Calculated properties

Q: What does DFT (r2SCAN) give for L21 Rh₂CuSn ((001) plane strained biaxially by +3.6%)?
A: The density of states within about 0.2 eV of the Fermi level is 0.351 states/eV per atom, the mean Fermi velocity is 5.832 10⁵ m/s, the energy relative to the unstrained cell is 23.10 meV/atom and the mean in-plane stress, positive in tension is 7.414 GPa.

Q: What does DFT (LDA) give for HfSnSe₄ (space group P4/mmm)?
A: The density of states within about 0.2 eV of the Fermi level is 0.598 states/eV per atom.

Q: What does PBE+D3(BJ) give for TaMoS₂Te₂ (space group P3m1) (+2.4% biaxial strain parallel to (0001), zero out-of-plane strain)?
A: The density of states within about 0.2 eV of the Fermi level is 0.550 states/eV per atom, the energy relative to the unstrained cell is 13.58 meV/atom and the mean in-plane stress, positive in tension is 4.395 GPa.

Task: estimate the DFT (PBE) result for Si₃GeSn₂ (space group Imm2) (+1.5% uniaxial strain parallel to [010]).
Answer: density of states within about 0.2 eV of the Fermi level 0.110 states/eV per atom, energy relative to the unstrained cell 1.598 meV/atom and uniaxial stress, positive in tension 1.240 GPa

Q: What does RPBE give for Mn3AlC (space group Pm-3m) (at 10 GPa)?
A: The density of states within about 0.2 eV of the Fermi level is 0.735 states/eV per atom, the spin polarisation near the Fermi level is -41.84 % and the largest spin moment on one atom is 1.338 μB.
Measurements on Mn3AlC (perovskite type, Pm-3m) at ambient pressure find an ordered moment of 1.25 μB (for Mn).

Q: What does DFT (PBE) give for Al (space group Fm-3m)?
A: The density of states within about 0.2 eV of the Fermi level is 0.391 states/eV per atom, the mean Fermi velocity is 14.99 10⁵ m/s, the shear modulus (Hill average) is 33.40 GPa, the Young's modulus (Hill average) is 87.95 GPa, the elastic constant C11 is 117.1 GPa and the elastic constant C12 is 61.45 GPa.
Measurements on it find a shear modulus of 26 GPa (typical value), a Young's modulus of 72 GPa (fcc, 298 K), a C11 of 106.8 GPa (fcc, 298 K) and a C12 of 62 GPa (fcc).

Q: What does DFT (r2SCAN) give for LaCuCoGe₂ (space group I4̄m2)?
A: The density of states within about 0.2 eV of the Fermi level is 0.396 states/eV per atom, the spin polarisation near the Fermi level is -21.16 % and the largest spin moment on one atom is 1.602 μB.

Q: What does DFT (r2SCAN) give for VWO₅ (space group I4mm) (at a pressure of 7.5 GPa)?
A: The density of states within about 0.2 eV of the Fermi level is 0.295 states/eV per atom.